| compound | space group | case | functional | result |
|---|---|---|---|---|
| Al$_5$NbTi$_2$ | I4/mmm, tetragonal | - | hybrid DFT (HSE06) | electronic density of states near the Fermi level (within about 0.2 eV) 0.391 states/eV per atom |
| NiPdPtFe$_5$ | Amm2, orthorhombic | under biaxial strain of +1% in the (001) plane, other dimensions fixed | DFT (PBEsol) | electronic density of states near the Fermi level (within about 0.2 eV) 0.889 states/eV per atom; spin polarization near E$_F$ -53.43 %; highest spin magnetic moment among all atomic sites 2.702 Bohr magnetons; total energy per atom referenced to zero strain 2.930 meV/atom; average in-plane normal stress (+ tensile, − compressive) 4.065 GPa |
| Li$_8$Ag | I4/mmm, tetragonal | - | DFT (PBEsol) | electronic density of states near the Fermi level (within about 0.2 eV) 0.460 states/eV per atom |
| In4NPSb2 | R3m | +3% biaxial strain in the (0001) plane, other dimensions held | DFT (PBEsol) | electronic density of states near the Fermi level (within about 0.2 eV) 0.162 states/eV per atom; total energy per atom referenced to zero strain 15.60 meV/atom; average in-plane normal stress (+ tensile, − compressive) 2.989 GPa |
| W5Al | C2/m | - | rev-vdW-DF2 | electronic density of states near the Fermi level (within about 0.2 eV) 0.540 states/eV per atom |
| BeSnS$_2$ | R$\bar{3}$m, rhombohedral | at p = 1.5 GPa | DFT (r2SCAN) | electronic density of states near the Fermi level (within about 0.2 eV) 0.144 states/eV per atom |
| BaCoGa6 | P4/mmm | - | hybrid DFT (HSE06) | electronic density of states near the Fermi level (within about 0.2 eV) 0.280 states/eV per atom |
| V$_5$S$_2$ | I4/mmm, tetragonal | - | r²SCAN+SOC | electronic density of states near the Fermi level (within about 0.2 eV) 0.730 states/eV per atom |
| GaAlCu$_2$Ni$_2$Ru$_2$ | P4mm, tetragonal | - | PBEsol+SOC | electronic density of states near the Fermi level (within about 0.2 eV) 0.997 states/eV per atom |
| AlPd$_2$Y | P6$_3$/mmc, hexagonal | - | DFT (r2SCAN) | electronic density of states near the Fermi level (within about 0.2 eV) 0.548 states/eV per atom; Voigt–Reuss–Hill shear modulus 39.39 GPa; aggregate Young's modulus Y (VRH) 105.8 GPa; elastic constant C$_{11}$ 174.5 GPa; elastic constant C$_{12}$ 99.01 GPa; elastic constant C$_{13}$ 78.48 GPa |
| MoPtTe$_4$ | C2/m, monoclinic | - | DFT-LDA | electronic density of states near the Fermi level (within about 0.2 eV) 0.509 states/eV per atom |
| MnCuSrGe$_2$ | I$\bar{4}$m2, tetragonal | +2% [001] uniaxial strain | DFT (PBEsol) | electronic density of states near the Fermi level (within about 0.2 eV) 0.540 states/eV per atom; spin polarization near E$_F$ -4.09 %; highest spin magnetic moment among all atomic sites 3.164 Bohr magnetons; E$_{MAE}$ (easy axis > 0) -0.010 meV/atom; magnetocrystalline anisotropy energy density (positive for an easy axis) -0.086 MJ/m³; orbital moment of the most magnetic element 0.013 Bohr magnetons |
| body-centered cubic Li | - | - | DFT (r2SCAN) | electronic density of states near the Fermi level (within about 0.2 eV) 0.448 states/eV per atom; mean magnitude of the group velocity on the Fermi surface 9.100 10⁵ m/s |
| Ga$_2$CdAu$_2$La | P$\bar{3}$m1, trigonal | +1.5% [0001] uniaxial strain | mBEEF | electronic density of states near the Fermi level (within about 0.2 eV) 0.473 states/eV per atom |
| CoIrRu | Pmm2, orthorhombic | - | TPSS | electronic density of states near the Fermi level (within about 0.2 eV) 1.242 states/eV per atom; spin polarization near E$_F$ 0.72 %; highest spin magnetic moment among all atomic sites 1.070 Bohr magnetons |
| NiAs-type NbS | - | at p = 7.5 GPa | MS2 | electronic density of states near the Fermi level (within about 0.2 eV) 0.647 states/eV per atom; mean magnitude of the group velocity on the Fermi surface 5.521 10⁵ m/s |
| AlAg$_7$ | Fm$\bar{3}$m, cubic | - | HISS | electronic density of states near the Fermi level (within about 0.2 eV) 0.135 states/eV per atom |
| Cu$_3$Ag$_5$ | Amm2, orthorhombic | +1.6% strain along [010], no Poisson relaxation | DFT (PBEsol) | electronic density of states near the Fermi level (within about 0.2 eV) 0.267 states/eV per atom; σ$_{uniaxial}$ (tensile > 0) 2.829 GPa |
| BiLa$_2$As | P4/mmm, tetragonal | at p = 0.5 GPa | DFT (r2SCAN) | electronic density of states near the Fermi level (within about 0.2 eV) 0.057 states/eV per atom |
| HfTi3Si4 | Pmmm | -1% uniaxial strain along [100] | DFT (PBEsol) | electronic density of states near the Fermi level (within about 0.2 eV) 0.571 states/eV per atom; total energy per atom referenced to zero strain 0.677 meV/atom; σ$_{uniaxial}$ (tensile > 0) -1.198 GPa |
| NbFeBa$_2$O$_6$ | P4/mmm, tetragonal | initialized in the P4/mmm phase | DFT (PBEsol) | electronic density of states near the Fermi level (within about 0.2 eV) 0.262 states/eV per atom; spin polarization near E$_F$ -41.28 %; highest spin magnetic moment among all atomic sites 3.255 Bohr magnetons |
| Al$_6$Cu$_2$AgNi | P3m1, trigonal | - | DFT (PBEsol) | electronic density of states near the Fermi level (within about 0.2 eV) 0.288 states/eV per atom; Voigt–Reuss–Hill shear modulus 58.83 GPa; aggregate Young's modulus Y (VRH) 151.2 GPa; elastic constant C$_{11}$ 196.5 GPa; elastic constant C$_{12}$ 88.46 GPa; elastic constant C$_{13}$ 59.03 GPa |
| Ni$_2$PtWGe$_2$ | P4mm, tetragonal | - | r²SCAN+rVV10 | electronic density of states near the Fermi level (within about 0.2 eV) 0.654 states/eV per atom |
| SnWTi$_2$ | Cmcm, orthorhombic | - | BLYP | electronic density of states near the Fermi level (within about 0.2 eV) 0.423 states/eV per atom |